Calculated properties

crystal & space group & case & method & remark & result \\
\hline
Mo(110) with one threefold-site O atom per two top-layer Mo atoms (2×1 periodicity) & - & surface Mo atom (bonded to 2 O and 10 Mo, and to C of the adsorbate; 1.1 Å below the adsorbate-free surface's top heavy atom) beside reacted AlMe2Cl (split into CH3AlCl (on Mo and O) and CH3 (on Mo)), at a coverage of 0.89/nm² & RPBE ΔSCF on r2SCAN+rVV10 geometries & its lab check passed, but had no case like this; other products may be lower & Mo 3d5/2 XPS peak position on a Fermi-referenced binding-energy scale calibrated with one measured line 228.31 eV; Mo 3d5/2 relative binding energy (substrate line set to zero) 0.41 eV \\
interstitial H inside the layer in free-standing monolayer 2H-WS2 & - & - & DFT-HSE06 & the same atoms are lower as another defect; not checked against measurements & uncharged-defect formation energy (μ from H2 gas) 2.06 eV \\
alpha-quartz SiO2 & P3221 & As on Si's site next to B on Si's site, charge -1, spin 1/2, about C1 symmetry & DFT-HSE06 & this charge is never the stable one & total arsenic spin population 0.37 electrons; total boron spin population 0.00 electrons; total oxygen spin population 0.62 electrons; total silicon spin population 0.01 electrons \\
F segregated at the Σ5 (310)[001] symmetric tilt grain boundary in bcc W & - & one solute per 0.79 nm² of boundary area & DFT-r2SCAN & not checked against measurements & free surface segregation energy E_seg (bulk W substitutional reference, as-cleaved solute site, exothermic negative) -6.97 eV \\